Simulation summary

interstitial H near the interface of nitrided SiO2 on 4H-SiC(11-20) (1.5 Å into the 4H-SiC from interface 2, bonded to 1 N at charge +1, bonded to 2 Si at charge -1) was studied in DFT (r2SCAN) (remark: one site in one model; a metastable level in HSE06; its depth differs with its charge; the same calculation in HSE06 missed its lab check), where its 0/-1 CTL referenced to the 4H-SiC VBM equals 1.81 eV.